PBEsol ΔSCF on r2SCAN geometries predicts that Cu substituting for Cd (CuCd) in zinc-blende cadmium telluride (charge -1, atom: Te with 1 Cu at 2.61 Å and 3 Cd at 2.82 Å, 2.6 Å from the defect) (remark: such values missed their lab check, which had only other elements) has a Te 3d core-level shift relative to the perfect crystal of -0.36 eV.